GFN1-xTB (tight binding) predicts that trigonal GaAl2P3 [P3m1, #156] (+1.6% uniaxial strain along [0001]) has an energy relative to the unstrained cell of 1.964 meV/atom and a uniaxial stress, positive in tension of 1.850 GPa. DFT-PBEsol predicts that orthorhombic Hf3NbO8 [Cmmm, #65] (+2% uniaxial strain along [001], other dimensions held) has an energy relative to the unstrained cell of 5.054 meV/atom and a uniaxial stress, positive in tension of 7.706 GPa. MACE-MPA-0 (machine-learned potential) gives orthorhombic CaCuO2 [Cmmm, #65] (+1.5% biaxial strain in the (010) plane) an energy relative to the unstrained cell of 4.594 meV/atom and a mean in-plane stress, positive in tension of 3.961 GPa. DFT-PBEsol predicts that Ag2CdGeSe3Te [Cm] (-1% uniaxial strain along [100]) has an energy relative to the unstrained cell of 0.436 meV/atom and a uniaxial stress, positive in tension of -0.450 GPa. PET-OMAD-S (machine-learned potential) predicts that alpha-B [R-3m] (+0.8% biaxial strain in the (11-20) plane) has an energy relative to the unstrained cell of 1.478 meV/atom and a mean in-plane stress, positive in tension of 4.115 GPa. SevenNet-l3i5 (machine-learned potential) predicts that tetragonal Mg2SeS [P-4m2, #115] (-3% uniaxial strain along [100], other dimensions held) has an energy relative to the unstrained cell of 5.568 meV/atom and a uniaxial stress, positive in tension of -2.408 GPa. PET-OMAD-S (machine-learned potential) gives CuAlSiTe4 [I-4] (-1% biaxial strain in the (001) plane) an energy relative to the unstrained cell of 0.707 meV/atom and a mean in-plane stress, positive in tension of -0.394 GPa. DFT-HSE06 gives orthorhombic Ir2Rh4Al3Ga3 [Pmmm, #47] (+0.8% uniaxial strain along [100]) an energy relative to the unstrained cell of 0.857 meV/atom and a uniaxial stress, positive in tension of 2.209 GPa.